formula, space group, method, remark, energy of formation [eV per atom], measured
tetragonal Hf3B2, "P4/mbm, tetragonal", MS1, -, -0.42, -
orthorhombic Ru3TaTi2, "Cmmm, orthorhombic", PBEsol, -, -0.61, -
orthorhombic ordered SnS0.6Se0.4, "Immm, orthorhombic", HSE06, doubtful: it includes the strain energy of another functional's geometry, -0.35, -
rhombohedral NbS2, "R3m, rhombohedral", SevenNet-l3i5 (machine-learned potential), doubtful: it includes the strain energy of another functional's geometry, -0.99, NbS2 (phase not stated): formation enthalpy -356 kJ/mol (298.15 K)